| crystal | symmetry | system | functional | theoretical electronic band gap [eV] |
|---|---|---|---|---|
| MoCr4In | F-43m, #216 | lattice parameters set to MoCr4Al values | DFT-HSE06 | 0.0 |